Calculated properties

Q: What does r²SCAN give for an O atom (bonded to 1 In, 1 Ga and 1 Zn; 2.99 Å from the defect) at interstitial H (charge -1; as H on metal; nearest metals In at 1.7 Å, Zn at 3.2 Å, Ga at 3.4 Å, Ga at 3.7 Å and Zn at 3.8 Å) in low-density a-InGaZnO4 model with ρ = 4.75 g·cm⁻³ (remark: not checked against measurements; a learned potential made the glass; usually not the lowest form at this charge; without the cell's charged background, about 0.2 eV higher per unit of positive charge; with the core hole its sign may differ)?
A: The initial-state contribution to the O 1s binding energy shift from the average over O atoms in the defect-free film is -0.57 eV and the defect-induced initial-state shift in the O 1s binding energy of the same atom is -0.30 eV.